DFT results

formula & system & theory & remark & result \\
\hline
amorphous InGaZnO4 (cooled at 3 K/ps) & Ga atom (bonded to 4 O at 1.84 to 1.93 Å) (the lower in coupling of 2 such), defect-free, quenched sample 4 & r²SCAN with semicore states & such values missed their lab check; a learned potential made the glass & ⁷¹Ga C_Q -17.5 MHz \\
amorphous In-Ga-Zn-O (In:Ga:Zn = 2:2:1) & Ga atom (bonded to 5 O at 1.88 to 2.08 Å), pristine structure from quench run 6 & LAK on r²SCAN geometries & such values missed their lab check; a learned potential made the glass & ⁷¹Ga C_Q 13.7 MHz \\
amorphous oxide of Ga and Zn in the atomic ratio 5:1 & Ga atom (bonded to 5 O; 3.60 Å from the defect) at an O vacancy (charge 0; the missing O was bonded to 3 Ga; nearest metals Ga at 1.4 Å, Ga at 1.5 Å, Ga at 2.1 Å, Ga at 3.2 Å and Ga at 3.3 Å) & r2SCAN & such values missed their lab check; a learned potential made the glass & ⁷¹Ga C_Q -9.8 MHz; EFG asymmetry parameter η 0.68 \\
amorphous In-Ga-Zn-O (In:Ga:Zn = 3:1:2) & Ga atom (with a share of the trapped electrons; neighbours O at 1.88, 1.94 and 2.00 Å; nearest metal Zn at 2.42 Å; 4.23 Å from the defect) at interstitial H (charge -1; as a hydroxyl; nearest metals Zn at 2.4 Å, Zn at 2.4 Å, Zn at 2.5 Å, In at 2.8 Å and In at 2.9 Å) & LAK on r²SCAN geometries & such values missed their lab check; a learned potential made the glass; metals trap two of the electrons, and in HSE06 such forms are almost never as stable as charge +1 & ⁷¹Ga C_Q -30.0 MHz; EFG asymmetry parameter η 0.57 \\
amorphous oxide of In and Ga in the atomic ratio 1:1 & Ga atom (bonded to 4 O at 1.83 to 1.88 Å), pristine structure from quench run 2 & LAK on r²SCAN geometries & such values missed their lab check; a learned potential made the glass & ⁷¹Ga C_Q 14.1 MHz \\
amorphous oxide of Ga and Zn in the atomic ratio 1:1 & Ga atom (bonded to 4 O; 3.96 Å from the defect) at interstitial H (charge +1; as a hydroxyl; nearest metals Ga at 2.4 Å, Ga at 2.4 Å, Ga at 2.9 Å, Ga at 3.1 Å and Ga at 3.7 Å) & r2SCAN & such values missed their lab check; a learned potential made the glass & ⁷¹Ga C_Q 13.5 MHz; EFG asymmetry parameter η 0.04 \\
am-Ga2O3 & Ga atom (bonded to 5 O; 3.37 Å from the defect) at an O vacancy holding two H (charge 0; as two H on metals; the missing O was bonded to 3 Ga; nearest metals Ga at 1.7 Å, Ga at 1.9 Å, Ga at 2.1 Å, Ga at 2.9 Å and Ga at 3.2 Å) & LAK on r²SCAN geometries & such values missed their lab check; a learned potential made the glass & ⁷¹Ga C_Q 23.8 MHz \\
amorphous In-Ga-Zn-O (In:Ga:Zn = 1:1:4) & Ga atom (bonded to 4 O; 3.60 Å from the defect) at an O vacancy holding one H (charge +1; as H on metal; the missing O was bonded to 1 In and 3 Zn; nearest metals Zn at 1.7 Å, Zn at 1.9 Å, In at 2.2 Å, Zn at 2.5 Å and Ga at 3.6 Å) & r2SCAN & such values missed their lab check; a learned potential made the glass; the sign means little, as η is near 1 & ⁷¹Ga C_Q 11.1 MHz; EFG asymmetry parameter η 0.98 \\
amorphous In-Ga-Zn-O (In:Ga:Zn = 1:3:6) & Ga atom (bonded to 4 O at 1.81 to 1.92 Å) (the lower in coupling of 2 such), pristine structure from quench run 4 & LAK on r²SCAN geometries & such values missed their lab check; a learned potential made the glass; the sign means little, as η is near 1 & ⁷¹Ga C_Q -24.0 MHz \\
amorphous In-Ga-Zn-O (In:Ga:Zn = 2:1:1) & Ga atom (bonded to 4 O; 3.54 Å from the defect) at interstitial H (charge +1; as a hydroxyl; nearest metals In at 2.4 Å, In at 2.5 Å, Ga at 2.6 Å, In at 2.8 Å and In at 3.0 Å) & r2SCAN & such values missed their lab check; a learned potential made the glass & ⁷¹Ga C_Q 16.4 MHz; EFG asymmetry parameter η 0.40 \\
amorphous oxide of In and Ga in the atomic ratio 1:5 & Ga atom (bonded to 5 O; to 6 O without the defect; 3.89 Å from the defect) at an O vacancy (charge 0; the missing O was bonded to 2 In and 2 Ga; nearest metals In at 2.0 Å, In at 2.0 Å, Ga at 2.1 Å, Ga at 2.5 Å and Ga at 3.1 Å) & LAK on r²SCAN geometries & such values missed their lab check; a learned potential made the glass & ⁷¹Ga C_Q 11.1 MHz \\
amorphous In-Ga-Zn-O (In:Ga:Zn = 5:1:3) & Ga atom (bonded to 4 O; 2.94 Å from the defect) at an O vacancy (charge +2; the missing O was bonded to 2 In, 1 Ga and 1 Zn; nearest metals In at 2.3 Å, In at 2.3 Å, Zn at 2.5 Å, Ga at 2.9 Å and In at 3.3 Å) & HSE06 on r²SCAN geometries & such values missed their lab check; a learned potential made the glass; the structure isn't a minimum in HSE06; includes a lasting rearrangement of the glass; the sign means little, as η is near 1 & ⁷¹Ga C_Q -22.9 MHz \\